DFT results

PBEsol+D3 predicts that orthorhombic KRbGeI4 (Cmcm) (remark: doubtful: it includes the strain energy of another functional's geometry) has an enthalpy of mixing ΔH_mix from the I4/mmm end members Rb2GeI4 and K2GeI4 of 1.312 meV per atom.